Simulation summary

Pb$_3$Sn$_2$ZnS$_6$ (P4mm) was studied in HSEsol, where its calculated lowest direct band-gap energy E$_{dir}$ equals 0.586 eV.
As measured, GaP (F-43m) has a smallest direct gap of 2.9 eV (sphalerite). zinc-blende GaP was studied in GW (G0W0@PBE), where its calculated lowest direct band-gap energy E$_{dir}$ equals 2.581 eV.
ZrTiN$_2$Br$_2$ (Pmm2) was studied in DFT-LDA, where its calculated lowest direct band-gap energy E$_{dir}$ equals 0.920 eV.
Li5NCl2 (R-3m) was studied in hybrid DFT (HSE06), where its calculated lowest direct band-gap energy E$_{dir}$ equals 3.200 eV.
AgLi$_2$N (P4/mmm) was studied in PBE+D3(BJ), where its calculated lowest direct band-gap energy E$_{dir}$ equals 1.030 eV.
In the lab, unstrained La2Sn2O7 (cubic, Fd-3m) shows an optical gap of 3.93 eV (hydrothermal powder, 13 nm crystallites, from absorption edge, UV-vis diffuse reflectance). Within DFT (PBEsol), La$_2$Sn$_2$O$_7$ (Fd$\bar{3}$m) (-4.5% (001) biaxial strain) is found to have a calculated lowest direct band-gap energy E$_{dir}$ of 2.937 eV.
When Al0.5In0.5N (alloy, wurtzite, P63mc) is measured, the optical gap is 2.56 eV (film, sputtered on sapphire, degenerate n-type 10^20-10^21 cm-3, Burstein-Moss shifted). Within HSE03, InAlN2 (P-4m2) is found to have a calculated lowest direct band-gap energy E$_{dir}$ of 2.062 eV.
Within PBE0, RbGeBrI$_2$ (Cm) is found to have a calculated lowest direct band-gap energy E$_{dir}$ of 2.077 eV.
Within HSE06@PBE, Ga$_2$Al$_2$GeO$_8$ (C2/m) is found to have a calculated lowest direct band-gap energy E$_{dir}$ of 5.067 eV.
AgAuF$_4$ (I4/mcm) (-2% (001) biaxial strain) was studied in DFT (PBEsol), where its calculated lowest direct band-gap energy E$_{dir}$ equals 0.671 eV.
CuPt-ordered GaAlAs$_2$ (pressure: 2 GPa) was studied in DFT (PBEsol), where its calculated lowest direct band-gap energy E$_{dir}$ equals 0.966 eV.
Within PBEsol0, LiGaW$_2$O$_8$ (P2/c) is found to have a calculated lowest direct band-gap energy E$_{dir}$ of 5.442 eV.